PBE0-D3(BJ)//ωB97X-D3(BJ) predicts that gaseous Fe(CO)3(py)⁻ (doublet, anion of: tricarbonyl(pyridine)iron) has an electronic energy of the quartet relative to the doublet of 0.40 eV.